Simulation summary

Calculations on Ru2Ni [I4/mmm, No. 139] (using the Ru2Pt cell parameters) with DFT-LDA yield a density of states within about 0.2 eV of the Fermi level of 1.297 states/eV per atom and a mean Fermi velocity of 3.622 10⁵ m/s.